Calculated properties

We ran r²SCAN on HgGeBiSb [I212121, no. 24] (superlattice with a 1 + 1 repeat) and found that its mean distance from Bi to its 4 nearest neighbours is 2.834 Å.
We ran r²SCAN on Zn2Sn2Ge2P2BiAs [P1] (1 + 1 superlattice) and found that its mean distance from Bi to its 4 nearest neighbours is 2.821 Å.